Simulation summary

VSbO4 in Pbcn, #60 | G0W0@r2SCAN | calculated band gap by G0W0: 3.63 eV
Sc4C3 in I-43d, #220 | G0W0@r2SCAN | calculated band gap by G0W0: 0.99 eV
Sr3Ga2O6 in P2_1, #4 | G0W0@r2SCAN | calculated band gap by G0W0: 5.60 eV
Bi2Si2O7 in C2/m, #12 | G0W0@r2SCAN | calculated band gap by G0W0: 4.21 eV
NaGaO2 in Pna2_1, #33, atoms: as cut | G0W0@r2SCAN | calculated band gap by G0W0: 5.83 eV
Bi2TeO6 in Cmce, #64 | G0W0@r2SCAN | calculated band gap by G0W0: 3.21 eV
ordered GeTe0.25Se0.75 in Pmn2_1, #31 | G0W0@r2SCAN | calculated band gap by G0W0: 0.82 eV
LaBi5O9 in Cm, #8 | G0W0@r2SCAN | calculated band gap by G0W0: 2.21 eV
pyrochlore Y2Ge2O7 | G0W0@r2SCAN | calculated band gap by G0W0: 5.94 eV
B6P in R-3m, #166 | G0W0@r2SCAN | calculated band gap by G0W0: 3.36 eV; vs expt.: band gap = 3.3 eV (300 K, indirect)
ordered Sc0.25Ga0.75N in Cm, #8 | G0W0@r2SCAN | calculated band gap by G0W0: 3.55 eV
BiCd4O(BO3)3 in Cm, #8 | G0W0@r2SCAN | calculated band gap by G0W0: 4.04 eV
BiWSbO6 in C2, #5, against: GaAs | G0W0@r2SCAN | calculated band gap by G0W0: 2.89 eV
MgGa2SiN4 in Pmn2_1, #31 | G0W0@r2SCAN | calculated band gap by G0W0: 4.92 eV
AgBi5Nb4O18 in Cm, #8 | G0W0@r2SCAN | calculated band gap by G0W0: 3.69 eV
orthorhombic BaSiO3 | G0W0@r2SCAN | calculated band gap by G0W0: 7.58 eV